DFT results

Q: What does r2SCAN give for Y4Pd12P (Im-3m)?
A: The L* (CIELAB colour) is 78, the CIELAB a* is -3, the colour coordinate b* is -2 and the CIELAB chroma C* is 3.

Q: What does r2SCAN give for hexagonal Ta2SnB (P63/mmc)?
A: The L* (CIELAB colour) is 70, the CIELAB a* is 3, the colour coordinate b* is -2 and the CIELAB chroma C* is 4.